DFT results

We ran r2SCAN+rVV10 on C16H11Cl4CsO6 [P-1] and found that its stiffness coefficient c44 is 4.9 GPa, its stiffness coefficient c55 is 7.1 GPa, its stiffness coefficient c66 is 7.2 GPa, its stiffness coefficient c14 is -0.4 GPa, its stiffness coefficient c15 is 3.6 GPa and its stiffness coefficient c16 is 1.6 GPa. We ran r2SCAN on Cs5Cd2Tl11 [Amm2] and found that its stiffness coefficient c44 is 9.0 GPa, its stiffness coefficient c55 is 5.5 GPa and its stiffness coefficient c66 is 6.3 GPa. When RhTe2 [Pa-3] is calculated with r2SCAN, the stiffness coefficient c11 is 197 GPa, the stiffness coefficient c12 is 56.5 GPa and the stiffness coefficient c44 is 46.9 GPa. We ran r2SCAN+rVV10 on PtC6N4H12Cl2 [P-1] and found that its stiffness coefficient c44 is 12.9 GPa, its stiffness coefficient c55 is 8.7 GPa, its stiffness coefficient c66 is 12.0 GPa, its stiffness coefficient c14 is -2.7 GPa, its stiffness coefficient c15 is -4.5 GPa and its stiffness coefficient c16 is 3.9 GPa. We ran r2SCAN+rVV10 on GaS2 [P-1] and found that its stiffness coefficient c45 is -1.1 GPa, its stiffness coefficient c46 is -2.2 GPa and its stiffness coefficient c56 is 0.5 GPa. When YCo2Si [Cmcm] is calculated with r2SCAN, the stiffness coefficient c44 is 67.7 GPa, the stiffness coefficient c55 is 94.0 GPa and the stiffness coefficient c66 is 67.9 GPa. We ran r2SCAN+rVV10 on C7H11Cl4N2Sb [C2/c] and found that its stiffness coefficient c44 is 1.0 GPa, its stiffness coefficient c55 is 5.5 GPa, its stiffness coefficient c66 is 4.2 GPa, its stiffness coefficient c15 is 2.9 GPa, its stiffness coefficient c25 is -2.3 GPa and its stiffness coefficient c35 is 0.1 GPa. We ran r2SCAN+U on BiCoFeO5 [Pbam] and found that its stiffness coefficient c11 is 190 GPa, its stiffness coefficient c12 is 122 GPa, its stiffness coefficient c13 is 104 GPa, its stiffness coefficient c22 is 335 GPa, its stiffness coefficient c23 is 131 GPa and its stiffness coefficient c33 is 304 GPa. We ran r2SCAN on SrZn4Ge3 [P4/mmm] and found that its stiffness coefficient c11 is 97.0 GPa, its stiffness coefficient c12 is 49.9 GPa, its stiffness coefficient c13 is 52.6 GPa, its stiffness coefficient c33 is 103 GPa, its stiffness coefficient c44 is 44.9 GPa and its stiffness coefficient c66 is 28.6 GPa. When Pd3InP [P1] is calculated with r2SCAN, the stiffness coefficient c24 is -1.5 GPa, the stiffness coefficient c25 is 14.2 GPa, the stiffness coefficient c26 is -4.2 GPa, the stiffness coefficient c34 is 11.1 GPa, the stiffness coefficient c35 is 3.6 GPa and the stiffness coefficient c36 is 7.2 GPa. We ran r2SCAN on BaBi2O6 [Fddd] (remark: elastically unstable) and found that its stiffness coefficient c11 is 152 GPa, its stiffness coefficient c12 is 55.0 GPa, its stiffness coefficient c13 is 48.5 GPa, its stiffness coefficient c22 is 102 GPa, its stiffness coefficient c23 is 72.5 GPa and its stiffness coefficient c33 is 152 GPa. We ran r2SCAN on LaYGa [Pnma] and found that its stiffness coefficient c11 is 88.3 GPa, its stiffness coefficient c12 is 29.4 GPa, its stiffness coefficient c13 is 36.0 GPa, its stiffness coefficient c22 is 74.8 GPa, its stiffness coefficient c23 is 46.9 GPa and its stiffness coefficient c33 is 68.1 GPa. When Ba2MnNbO6 [C2/c] is calculated with r2SCAN+U, the stiffness coefficient c44 is 77.6 GPa, the stiffness coefficient c55 is 75.7 GPa, the stiffness coefficient c66 is 89.6 GPa, the stiffness coefficient c15 is 8.0 GPa, the stiffness coefficient c25 is -20.1 GPa and the stiffness coefficient c35 is -10.7 GPa. We ran r2SCAN+U on CaLaCrMoO6 [Pc] and found that its stiffness coefficient c44 is 89.0 GPa, its stiffness coefficient c55 is 73.4 GPa, its stiffness coefficient c66 is 104 GPa, its stiffness coefficient c15 is -1.1 GPa, its stiffness coefficient c25 is -0.8 GPa and its stiffness coefficient c35 is 5.2 GPa. We ran r2SCAN on TiCuSn2 [P4/nmm] and found that its stiffness coefficient c11 is 153 GPa, its stiffness coefficient c12 is 81.4 GPa, its stiffness coefficient c13 is 71.5 GPa, its stiffness coefficient c33 is 140 GPa, its stiffness coefficient c44 is 34.0 GPa and its stiffness coefficient c66 is 57.0 GPa. We ran r2SCAN on FeZn3 [Pm-3m] and found that its stiffness coefficient c11 is 168 GPa, its stiffness coefficient c12 is 96.0 GPa and its stiffness coefficient c44 is 79.0 GPa. When Y2NiSi3 [Fmmm] is calculated with r2SCAN, the stiffness coefficient c11 is 260 GPa, the stiffness coefficient c12 is 48.3 GPa, the stiffness coefficient c13 is 75.5 GPa, the stiffness coefficient c22 is 169 GPa, the stiffness coefficient c23 is 47.3 GPa and the stiffness coefficient c33 is 263 GPa. When La4Pt3Si [Pmm2] is calculated with r2SCAN, the stiffness coefficient c44 is 27.1 GPa, the stiffness coefficient c55 is 10.1 GPa and the stiffness coefficient c66 is 31.7 GPa. We ran r2SCAN+U on Ca3Fe6Sn2O16 [Pm] and found that its stiffness coefficient c11 is 252 GPa, its stiffness coefficient c12 is 82.0 GPa, its stiffness coefficient c13 is 97.0 GPa, its stiffness coefficient c22 is 327 GPa, its stiffness coefficient c23 is 104 GPa and its stiffness coefficient c33 is 259 GPa. We ran r2SCAN+rVV10 on BaSrCuS3 [Cmcm] and found that its stiffness coefficient c11 is 92.0 GPa, its stiffness coefficient c12 is 29.7 GPa, its stiffness coefficient c13 is 13.9 GPa, its stiffness coefficient c22 is 40.6 GPa, its stiffness coefficient c23 is 24.3 GPa and its stiffness coefficient c33 is 66.4 GPa. When La5Zn3 [P4/mmm] is calculated with r2SCAN, the stiffness coefficient c11 is 66.5 GPa, the stiffness coefficient c12 is 24.1 GPa, the stiffness coefficient c13 is 26.6 GPa, the stiffness coefficient c33 is 49.7 GPa, the stiffness coefficient c44 is 31.9 GPa and the stiffness coefficient c66 is 25.8 GPa. We ran r2SCAN on CaLa7Sc8O24 [Pm] and found that its stiffness coefficient c44 is 84.3 GPa, its stiffness coefficient c55 is 65.8 GPa, its stiffness coefficient c66 is 84.0 GPa, its stiffness coefficient c15 is 7.2 GPa, its stiffness coefficient c25 is 4.3 GPa and its stiffness coefficient c35 is 6.8 GPa. When Sr5Cr3F19 [P1] is calculated with r2SCAN+U, the stiffness coefficient c24 is -1.0 GPa, the stiffness coefficient c25 is -1.2 GPa, the stiffness coefficient c26 is -2.3 GPa, the stiffness coefficient c34 is 2.4 GPa, the stiffness coefficient c35 is 7.8 GPa and the stiffness coefficient c36 is 4.6 GPa. We ran r2SCAN on perovskite SrHfS3 [Pnma] and found that its stiffness coefficient c11 is 145 GPa, its stiffness coefficient c12 is 42.7 GPa, its stiffness coefficient c13 is 64.4 GPa, its stiffness coefficient c22 is 158 GPa, its stiffness coefficient c23 is 43.0 GPa and its stiffness coefficient c33 is 110 GPa.